Calculated properties

| compound | symmetry | system | functional | remark | result |
|---|---|---|---|---|---|
| NbV2Ga3 | C2/m | - | GGA-PBEsol | - | density of electronic states g(E) within roughly 0.2 eV on either side of the Fermi level 0.655 states/eV per atom; G_Hill 63.29 GPa; polycrystalline Young's modulus (Hill) 168.2 GPa; Poisson's ratio νH in the Hill approximation 0.329; isotropic aggregate VP 5.642 km/s; polycrystalline transverse sound velocity 2.851 km/s |
| Ga₂BAlN₃As | No. 6 | - | SCAN | doubtful: it includes the strain energy of another functional's geometry | energy of mixing ΔE_mix (reference states: Ga₃AlN₃As and B₃AlN₃As, both in space group Pm) -97.46 meV atom⁻¹ |
| ordered Sn₀.₁₂₅Ge₀.₂₅Si₀.₆₂₅ | No. 156 | - | GFN1-xTB (tight binding) | without LO-TO splitting | highest-frequency Γ mode without LO–TO splitting 423 1/cm |
| AgCuAsO₄ | No. 82 | - | r²SCAN | - | unit cell dimension a 5.667 angstrom; lattice parameter c 5.892 angstrom; calculated density 5.447 g/cm³; avg. NN distance rNN 1.832 angstrom |
| intermetallic Au₃Zn | No. 65 | cell parameters taken from Au₃Ag | HSE06 | doubtful | average electron speed at the Fermi level 13.16 10⁵ m/s |
| ordered Hf₀.₅Zr₀.₅O₂ | No. 115 | - | r²SCAN | doubtful: two programs disagree under PBEsol | mean phonon thermal conductivity κph at a temperature of 300 K 3.729 W/(m K); κph(300 K) perpendicular to the c axis 4.046 W/(m K); lattice thermal conductivity parallel to c (300 K) 3.097 W/(m K); mean phonon thermal conductivity κph at 300 K, excluding phonon-isotope scattering 3.734 W/(m K) |
| intermetallic Fe₃GaAl₂ | No. 123 | (001) plane strained biaxially by -1.2% | r²SCAN | doubtful: it relaxed to a cell whose proportions differ from the given one's by over 8%; without LO-TO splitting | highest-frequency Γ mode without LO–TO splitting 340 1/cm |
| intermetallic Ta₂W | No. 129 | - | r²SCAN | - | lowest ω_opt(Γ) (< 0 if imaginary) 75.25 1/cm |